Computed values

Within HSE06 ΔSCF on r2SCAN geometries, Oᵢ-Fᵢ in diamond-cubic germanium (at the measured lattice, charge -1, atom: Ge with 1 O at 1.79 Å, 1 F at 2.13 Å and 3 Ge at 2.42 to 2.48 Å, 1.8 Å from the defect) (remark: such values missed their lab check; one k-point can split like atoms by about 0.3 eV; it made Ge-O's shifts about four times too small) is found to have a Ge 2p binding energy shift with respect to the pristine bulk of -0.08 eV.